When SnGa₂MgN₄ (Pmn2₁) is calculated with r2SCAN, the V/N is 12.6 Å^3/atom. We ran r2SCAN on Au₂PdV₂N (P3̄m1) and found that its V/N is 13.6 Å^3/atom. We ran r2SCAN+rVV10 on PtSr (P6₃/mmc) and found that its V/N is 27.1 Å^3/atom. We ran r2SCAN on NbGe (Pnma) and found that its V/N is 16.7 Å^3/atom. We ran r2SCANh on ScSbS3 (Pnma) and found that its V/N is 22.2 Å^3/atom. When Ni₃Hg₂TeO₈ (P2/c) is calculated with r2SCAN+U, the V/N is 13.7 Å^3/atom. When In₄CoCa (Pmma) is calculated with r2SCAN, the V/N is 22.2 Å^3/atom. When NbWS4 (P-6m2) is calculated with vdW-DF3-opt2, the V/N is 18.5 Å^3/atom.